First-principles data

crystal	symmetry	case	functional	remark	result	experiment
Pd2Sn	P-62m	neutral Pd vacancy (12-fold site), 27-atom cell, Sn-rich	HSE06	doubtful: it includes the strain energy of another functional's geometry	energy of formation 0.26 eV	-
MnRu2As	Fm-3m, #225	-	MACE-MPA-0 (machine-learned potential)	-	volume per atom 13.8 Å3/atom	-
WMo4Si3	I4/mcm, #140	(101) surface, film thickness 10.9 Å	r2SCAN+SOC	-	work function φ 4.48 eV	-
Co2Ni2InSnSb2	Pmm2, #25	-	HSE06	-	average DOS within approximately ±0.4 eV of the Fermi level 0.352 states/eV per atom; VRH shear modulus G 53.81 GPa; Young's modulus (Voigt–Reuss–Hill average) 141.8 GPa; highest Γ-point phonon frequency of the simulation cell 273.9 1/cm; excess enthalpy over a mechanical mixture of Pmma CoNiInSb and Pmma CoNiSnSb 77.59 meV atom⁻¹; Poisson's ratio ν_H in the Hill approximation 0.317	-
AlGaSbAs	Cmmm, #65	-	PET-OMAD-S (machine-learned potential)	-	VRH shear modulus G 19.37 GPa; Young's modulus (Voigt–Reuss–Hill average) 51.60 GPa; highest Γ-point phonon frequency of the simulation cell 352.6 1/cm; excess enthalpy over a mechanical mixture of Cmmm Al2SbAs and Cmmm Ga2SbAs 7.168 meV atom⁻¹; Poisson's ratio ν_H in the Hill approximation 0.332; theoretical Vickers hardness (H_v, empirical model) 2.925 GPa	-
Zr4GaSi	P4/mcc, #124	-	SevenNet-0 (machine-learned potential)	-	frequency of the lowest Γ-point optical mode (negative values denote imaginary frequencies) 87.70 1/cm	-
KNaPH	P3m1	(11-20) surface, 7.4 Å film	r2SCAN	-	electron affinity 1.93 eV	-
Ti4C3O	Cmmm, #65	boron incorporated on the carbon sublattice (site 2 of 2), substituted fraction x = 1/12	r2SCAN	-	unit cell dimension a 6.138 Å; b-axis length 8.630 Å; unit-cell parameter c 3.047 Å; average distance from the impurity site to the 6 nearest atoms 2.188 Å; per-atom volume change ΔV/V_0 0.688 %	-
CaF2-type nickel disilicide	-	(311) surface, film thickness 9.8 Å	optPBE-vdW	-	work function φ 5.10 eV	NiSi2 (Fm-3m): work function 5.03 eV
LaAu2	Imma, #74	(110) surface, film thickness 9.8 Å	r2SCAN	-	surface formation energy 1.01 J m-2	-
Ti3Ir2Ge3	P-62m, #189	(10-10) surface, film thickness 6.1 Å	optB88-vdW	-	average DOS within approximately ±0.2 eV of the Fermi level 0.828 states/eV per atom	-
LaYBiSc3O9	Cm, #8	-	PBEsol	-	volume per atom 13.0 Å3/atom	-
WMoSSe3	P2/m	-	MACE-MPA-0+D3(BJ) (machine-learned potential)	without LO-TO splitting	top zone-centre optical mode 378 1/cm	-
Ga4AlP2Sb3	R3m, #160	cadmium incorporated on the gallium sublattice (site 3 of 4), substituted fraction x = 1/16	rMS-RPBEl	doubtful: it includes the strain energy of another functional's geometry	substitution energy 0.30 eV	-
Zr3RhCo2Ga3	P-62m	(10-10) surface, 18.0 Å film	HSEsol	-	work function φ 4.09 eV	-
Ti2PtAgAl2	P-6m2, #187	(11-20) surface, film thickness 8.8 Å	optB88-vdW	-	average DOS within approximately ±0.2 eV of the Fermi level 0.972 states/eV per atom	-